Simulation summary

DFT-PBE run on Fe2CoNi(110) in No. 123, d_slab = 4.0 Å finished: net magnetic moment = 2.05 μB/atom
DFT-PBEsol run on FeNiB(110) in No. 69, d_slab = 3.6 Å finished: net magnetic moment = 0.77 μB/atom
rev-vdW-DF2 run on FeNi2Br6 in No. 12, two-dimensional (2D) nanosheet, 2-layer-thick film finished: net magnetic moment = 0.89 μB/atom
DFT (r2SCAN) run on KRb3Ni2O4 in No. 38 finished: net magnetic moment = 0.40 μB/atom
DFT-PBEsol run on Co3Cl5Br in Cm finished: net magnetic moment = 1.00 μB/atom
LDA (VWN) run on Ce2TeI2 in No. 166 finished: net magnetic moment = 0.45 μB/atom
DFT-PBE run on FeNi(11-20) in No. 166, d_slab = 7.6 Å finished: net magnetic moment = 1.70 μB/atom
DFT-PBE run on VTaO4 in No. 65 finished: net magnetic moment = 0.33 μB/atom
DFT-PBE run on Co, slab cut parallel to the (111) plane, ≈10 Å thick, Co → Cu substitution at the outermost Co sites finished: net magnetic moment = 0.95 μB/atom
vdW-DF-C09 run on Ni2MnGa(100) in No. 139, d_slab = 7.5 Å finished: net magnetic moment = 1.03 μB/atom
hybrid DFT (HSE06) run on α-FeSO4 in No. 63 finished: net magnetic moment = 0.67 μB/atom
vdW-DF run on CrNbS2Se2 in No. 10 finished: net magnetic moment = 0.44 μB/atom
DFT-PBEsol run on VSnO4 in Cmmm finished: net magnetic moment = 0.17 μB/atom
PBEsol+U run on MgFe2O4 in No. 227 (remark: not the ground state) finished: net magnetic moment = 1.43 μB/atom; vs expt.: saturation moment per atom 0.157 μB (spinel)
DFT-PBEsol run on L11 NiCu(10-10), d_slab = 5.0 Å finished: net magnetic moment = 0.20 μB/atom
DFT-PBEsol run on SrCo2P2(101) in No. 139, d_slab = 10.6 Å finished: net magnetic moment = 0.00 μB/atom